amorphous InGaZnO4, In atom (bonded to 6 O; 3.56 Å from the defect) at an O vacancy holding one H (charge +1; as H on metal; the missing O was bonded to 1 In, 1 Ga and 2 Zn; nearest metals Ga at 2.0 Å, Zn at 2.2 Å, Zn at 2.4 Å, In at 3.0 Å and Ga at 3.1 Å) / r2SCAN (remark: not checked against measurements; a learned potential made the glass; without the cell's charged background, about 0.2 eV higher per unit of positive charge; with the core hole its sign may differ) / In 1s binding energy shift without final-state effects, relative to the In average in the defect-free film: -0.15 eV / In 1s binding energy shift without final-state effects, relative to the same atom in the absence of the defect: -0.09 eV
Si, substitutional Zn impurity paired with a substitutional C impurity, charge -1, spin 1/2, about Cs symmetry, nucleus: Si with 3 Si at 2.33 to 2.37 Å and 1 Zn at 2.51 Å, with the most spin, mean of 2 alike / PBEsol on HSE06 geometries / Voronoi atomic spin population ρ: 0.145 electrons
reaction Ta((CH3)3CN)(N(CH3)2)3* → Ta(CH3C(CH2)(CH3)N)(N(CH3)2)3* + H* on Al-terminated Al3Ta(110) / RPBE//rev-vdW-DF2 (remark: the reactant is unbound in this method, so this means little) / reaction barrier measured from the adsorbed reactant: 1.50 eV
reaction Ir(hfac)(CO)* → Ir(hfac)* + CO* on Ir(211), hfac: hexafluoroacetylacetonate / rev-vdW-DF2 (remark: this method puts whole depositions too far uphill) / reaction energy at infinite separation of the adsorbed species: -0.40 eV
electron-impact fragmentation of free [AlH3]2 into the AlH3⁺ cation and the AlH3⁻ anion / CCSD(T)//ωB97X-D3(BJ) (remark: not checked against measurements) / reaction threshold energy from thermochemistry at 0 K: 11.54 eV
h-BN, H at an interstitial site paired with a Mg atom occupying a B lattice site, expt. lattice, q = 0, sym. Cs / HSE06 / hydrogen–nitrogen bond distance in the defect center: 1.021 Å / H...N separation between the hydrogen of the defect and the closest acceptor it points towards: 2.177 Å
gas-phase reaction Hf(tBu)4 → HfH(tBu)3 + Me2C=CH2 / ωB97M(2)//PBE0-D3(BJ) (remark: not checked against measurements) / ΔH‡ (298 K), one step: 151.5 kJ mol⁻¹
one fluorine atom incorporated on the ruthenium sublattice of RuAl at 1.3 Å below the aluminum-terminated (100) face, F moves off-site on relaxation / r²SCAN+rVV10 on rescaled rev-vdW-DF2 geometries (remark: the same calculation in rev-vdW-DF2 missed its lab check on pure metals; metastable, as the impurity lies over 1 eV lower away from the site) / substitution energy of F for Ru (F referenced to gas-phase HF minus ½ H2, Ru to solid Ru): 2.52 eV / energy change on moving the impurity to this site from an equivalent site 4.3 Å below the surface: 0.24 eV
bare Pnma-NiSi(010) (shortest cell edge along b), surface Ni atom (bonded to 4 Si, and to Cl of the adsorbate; 0.2 Å above the adsorbate-free surface's top heavy atom) beside intact adsorbed TaCl5, adsorbate coverage of 0.89 per nm² / PBEsol ΔSCF on r²SCAN+rVV10 geometries (remark: its lab check passed, but had no case like this; the thin slab distorts; the surface is metastable, as it has a lower form; at best metastable, as a reacted form is lower) / binding energy offset of the nickel 2p3/2 photoemission peak from the substrate's own peak: -0.78 eV
wz-Al0.75Sc0.25N with a cation-site Gd concentration of 4.17%, fully relaxed Al34Sc12Gd2N48 supercell, one special quasi-random structure / r2SCAN (remark: the same calculation in r2SCAN+rVV10 missed its lab check) / electromechanical coupling coefficient k_t²: 14.1 %
aqueous Ga(OH)2(H2O)-PH2 + HF reaction (Ga–P cleavage, GaP cluster model), 6 additional explicit water molecules, 1 M etchant, pathway in which the metal first binds the incoming group / r²SCAN-D4/SMD//B3LYP-D4 (remark: this method missed its lab check; the metal has fewer neighbors than in many solids, so may react far more easily than its film; the metal may hold too few waters; ωB97M-V's barriers on metals are below measured ones) / activation free energy at 25 °C (largest rise from the reactants or any earlier minimum): 57.9 kJ mol⁻¹ / decadic logarithm of the Eyring–Polanyi rate per bond in s⁻¹ at 25 °C with etchant at 1 mol dm⁻³: 2.7
a-In–Ga–Zn–O with cation ratio In:Ga:Zn = 1:3:2, O atom (bonded to 1 In, 1 Ga and 1 Zn; 3.25 Å from the defect) at interstitial H (charge +1; as a hydroxyl; nearest metals Ga at 2.5 Å, Zn at 2.6 Å, Zn at 2.6 Å, Zn at 2.7 Å and Zn at 2.7 Å) / LAK on r²SCAN geometries (remark: such values missed their lab check; a learned potential made the glass) / ¹⁷O quadrupolar coupling constant C_Q: 4.97 MHz
zinc-blende AlP in F-43m, Sb on P's site / r²SCAN with HSE06 band edges (remark: not converged with the cell's size) / charge-state transition level (1+/0) referenced to the VBM: 0.33 eV / charge-state transition level (1+/0) under the CBM: 1.95 eV
oxygen vacancy in a TiN(001)/m-HfO2(010)/TiN(001) electrode stack, monoclinic HfO2 region, 9.5 Å away from the last atomic plane of the electrode at interface 1, bonded to 4×Hf, 9.4×10¹³ cm⁻² / HSE06 (remark: one site in one model) / charge state at the electrode Fermi level: 0.00 e / number of electrons donated to the metal gate by the defect, Bader partitioning: 0.01 / smallest Hf-Hf separation across the vacancy: 3.36 Å
SiCl2I2(ads) → SiCl2I(ads) + I(ads) on tetragonal MoSi2(110) (Mo/Si termination) / r²SCAN+rVV10//rev-vdW-DF2 (remark: not checked against measurements) / reaction energy at infinite separation of the adsorbed species: -0.62 eV
diffusion of subsurface O toward the Ru(0001) surface, adsorbate density 5.2 O nm⁻² (3/cell), subsurface-to-surface path of the weakest-bound atom between its lowest-energy sites, initial depth up to 2.15 Å, remaining adsorbates on the surface / BEEF-vdW + harmonic transition-state theory on rescaled rev-vdW-DF2 geometries and vibrations (remark: not checked against measurements) / log₁₀(k/s⁻¹) at 200 °C: 6.2 / log₁₀(k/s⁻¹) at 300 °C: 7.5 / log₁₀(k/s⁻¹) at 400 °C: 8.3
Pd2B in Pnnm, no. 58 / LAK (remark: not checked against measurements) / (ρ₀λ)_a, constant mean free path: 13.1 ×10⁻¹⁶ Ω m² / ρ₀λ product along b (constant mean free path approximation): 7.77 ×10⁻¹⁶ Ω m² / c-axis ρ₀λ figure of merit in the constant-mean-free-path approximation: 23.2 ×10⁻¹⁶ Ω m² / ρλ averaged over directions at constant λ: 12.1 ×10⁻¹⁶ Ω m²
tetragonal GeO2, As at an interstitial site, at the chemical-potential limit giving the lowest formation energy, Δμ(As) = 0 eV (elemental reference) / r²SCAN with HSE06 band edges (remark: a lower state may be missing; an unsure finite-size correction; not checked against measurements) / charge-state +4 formation energy (E_F at the VB maximum): -1.79 eV / charge-state +3 formation energy (E_F at the VB maximum): -0.82 eV / defect formation enthalpy with the Fermi energy at midgap: 4.81 eV
unsupported (-111) nanosheet comprising 2 cationic layers of m-HfO2 (P21/c), O → 2 F substitution, 4 per 44 Å² on each side / r²SCAN+rVV10 (remark: not checked against measurements; it may have no barrier to the lower form; only metastable) / surface energy (mean of both faces, relative to the crystal and free HF and H2O at 0 K): -0.94 J/m^2 / energy with respect to the bulk monoclinic (P21/c) phase and isolated HF and H2O molecules at 0 K: -640.1 meV per cation / reaction energy relative to the bare film per O replaced by 2 F, consuming HF and releasing H2O (negative if favorable): -1.631 eV / energy relative to the most stable structure found for this film: 24 meV per cation / vacuum-level difference ΔE_vac between the two sides (absolute value): 0.00 eV / ionization energy shift with respect to the bare film (referenced to the bulk band edge, average of both faces): 3.00 eV
the gas-phase dissociation SiCl2(OSiMe3)⁺ → SiCl2⁺ + OSiMe3 / ωB97M-V//ωB97X-D3(BJ) (remark: not checked against measurements) / fragmentation energy at 0 K: 6.49 eV
anatase TiO2 co-doped with 1 Er substituting for Ti and 1 interstitial H per 8 formula units, minimum-energy arrangement among those tried, cell and ions relaxed to zero stress, Cm, a ≤ b along the undistorted anatase axes, single-domain state, fixed cell, 0 K / r²SCAN+rVV10 with PBEsol's Born charges and ε∞ (remark: this method missed its lab check; functionals disagree over twofold along one direction; functionals disagree on whether it's polar; the cell is polar, so this may be a frozen ferroelectric's response) / lowest principal static dielectric constant: 23.1 / middle eigenvalue of the static dielectric tensor: 44.1 / highest principal value of the static permittivity tensor: 109
a free-standing (110) film of 4 cation layers cut from rutile (P42/mnm) TiO2, 2×1 cell, with 1 H2O taken up on each face per 38 Å² cell / one-shot HSE06 on r²SCAN+rVV10 orbitals and geometries (remark: not checked against measurements; these methods wrongly put other TiO2 phases below rutile) / E − E(bulk P42/mnm rutile + free H2O) at 0 K: 54.5 meV per cation
amorphous Si3N4 with 4.3 NH2 and 4.3 NH per nm², reaction aniline → NHPh* + H* (by N-H scission, opening one of the surface's Si-N bonds), 1.16 nm² cell, gas at 10 Pa / transition-state theory on r²SCAN+rVV10 (remark: this method missed its lab check on sticking probabilities; its edge-sharing tetrahedra may be unusually reactive; one patch of a glass that a learned potential made; the adsorbed and transition states count from slightly different forms of the surface; the product can fall back, so it assumes a further step that takes 1 s; the slab has a lower form) / log10 of the site-normalized net reaction rate in s⁻¹ at 150 °C, with competing channels neglected: -9.0 / log10 of the site-normalized net reaction rate in s⁻¹ at 250 °C, with competing channels neglected: -7.9 / log10 of the site-normalized net reaction rate in s⁻¹ at 350 °C, with competing channels neglected: -8.6 / log10 of the site-normalized net reaction rate in s⁻¹ at 450 °C, with competing channels neglected: -9.2
dissociation of gaseous Ni(CO)(PH3) into Ni(CO) and PH3 / ωB97M-V//ωB97X-D3(BJ) (remark: not checked against measurements) / energy required to break the bond at T = 0 K: 1.42 eV